[r2SCAN] (021)-oriented MgO32Te8Zn7 surface (space group C2): E_surf = 0.86 J/m2
[r2SCAN] (010)-oriented Al3Si4Th2 surface (space group Cmce): E_surf = 0.92 J/m2
[r2SCAN+U] (210)-oriented spinel GeNi2O4 surface: E_surf = 1.81 J/m2
[r2SCAN] (010)-oriented Hf3N2Ti surface (space group Amm2): E_surf = 2.51 J/m2
[r2SCAN] (301)-oriented tetragonal Si3V5 surface: E_surf = 2.73 J/m2
[r2SCAN] (101)-oriented monoclinic Nb2O6Sr surface: E_surf = 1.00 J/m2
[r2SCAN+rVV10] (001)-oriented Bi2La4O surface (space group I4/mmm): E_surf = 0.55 J/m2
[r2SCAN] Sr2IrO4 (space group I4/mmm), (211) surface: E_surf = 1.04 J/m2
[r2SCAN+rVV10] CoCd4In7Sn4As16 (space group I-4), (100) surface: E_surf = 0.71 J/m2
[r2SCAN] (201)-oriented B2CrTa2 surface (space group P4/mbm), non-spin-polarized: E_surf = 3.53 J/m2
[r2SCAN+rVV10] (0001)-oriented BaS8Zr4 surface (space group R-3m): E_surf = 0.42 J/m2
[r2SCAN] (10-10)-oriented La8O48Sb8Ti7Zr surface (space group P312) (remark: may be polar): E_surf = 1.57 J/m2
[r2SCAN] (001)-oriented OPdTi3 surface (space group I4/mcm): E_surf = 1.84 J/m2
[r2SCAN+D4] (001)-oriented NbS4W surface (space group Pm): E_surf = 0.18 J/m2
[r2SCAN] (100)-oriented O3Yb2 surface (space group Ia-3): E_surf = 2.40 J/m2
[r2SCAN] (011)-oriented Hf24InSi15 surface (space group Imm2): E_surf = 2.10 J/m2